{"compound": "FeNbSe4", "space_group": "P-6m2", "system": "+2.4% biaxial strain in the (0001) plane, other dimensions held", "method": "rev-vdW-DF2", "density of states within about 0.2 eV of the Fermi level [states/eV per atom]": 0.758, "spin polarisation near the Fermi level [%]": -19.55, "largest spin moment on one atom [μB]": 1.711, "energy relative to the unstrained cell [meV/atom]": 11.85, "mean in-plane stress, positive in tension [GPa]": 3.821}
{"compound": "ordered Hf0.5Ti0.5Si2", "space_group": "#38", "method": "r²SCAN", "density of states within about 0.2 eV of the Fermi level [states/eV per atom]": 0.211}
{"compound": "HfVSi4", "space_group": "#38", "method": "PBE", "density of states within about 0.2 eV of the Fermi level [states/eV per atom]": 0.608}
{"compound": "MoReSe4", "system": "sheet", "method": "PBEsol", "density of states within about 0.2 eV of the Fermi level [states/eV per atom]": 0.438}
{"compound": "WPCl", "space_group": "P-6m2", "system": "at 1 GPa", "method": "r2SCAN+rVV10", "density of states within about 0.2 eV of the Fermi level [states/eV per atom]": 0.595}
{"compound": "L1₂-ordered Pt3Ag", "system": "biaxially strained by +1% in the (110) plane", "method": "WC", "density of states within about 0.2 eV of the Fermi level [states/eV per atom]": 0.887}
{"compound": "CeRuPO", "space_group": "#129", "system": "at a pressure of 10 GPa", "method": "LDA", "remark": "doubtful: the average over energy may be far from the value at the Fermi level itself, and can even change the other way", "density of states within about 0.2 eV of the Fermi level [states/eV per atom]": 0.961, "spin polarisation near the Fermi level [%]": 23.97}
{"compound": "Ni2Cu3Al3", "space_group": "P-6m2", "method": "PBEsol", "density of states within about 0.2 eV of the Fermi level [states/eV per atom]": 0.480}